First-principles data

1. triclinic Hg3STe2 in P1, #1: r2SCANh (remark: doubtful: it includes the strain energy of another functional's geometry) ΔE relative to the C2 ordered structure (38% unlike pairs) 3.672 meV per atom